Calculated properties

According to r2SCAN on HSE06 geometries, the copper interstitial adjacent to a carbon dopant on a silicon site in low quartz (SiO<sub>2</sub>) (charge +2, spin 1/2, about C1 symmetry, nucleus: O with 2 Si at 1.65 to 1.68 Å and 1 Cu at 2.14 Å, 2.14 Å from the atom with the most spin) has a ¹⁷O quadrupolar coupling constant C<sub>Q</sub> of 4.59 MHz and a Voronoi atomic spin population ρ of 0.081 electrons.